Formula  System  Functional  Remark  Segregation-induced change in GB specific resistance [fΩ m²]  Specific resistance [fΩ m²]  Mean electron reflection probability [%]  Landauer conductance per unit area [×10¹⁵ S/m²]
Al impurity at the bcc W Σ9 (114)[1-10] symmetric tilt GB  substituted for W, areal solute concentration 1.17 atoms/nm²  PBEsol + SOC + Landauer transport  the same calculation in r2SCAN missed its lab check on pure metals' clean boundaries; the functionals differ widely on the added resistance; may not be converged  -0.060  1.54  55.5  0.3598